DFT results

SCAN run on 2H-MoSSe (P63mc), sheet, 1 layer finished: CBM effective mass = 0.47 mₑ
r2SCAN meta-GGA run on KLiS (P63/mmc), (11-20) surface, 8.3 Å film finished: surface energy per unit area = 0.53 J/m²